DFT results

We ran PBE0-D3(BJ)//ωB97X-D3(BJ) on the gas-phase dissociative ionization e⁻ + FeI(CO) → Fe(CO) + I⁺ + 2 e⁻ (remark: not checked against measurements; includes a large, rough spin-orbit shift; a ground state's spin is unsure) and found that its thermochemical threshold energy at 0 K is 14.05 eV.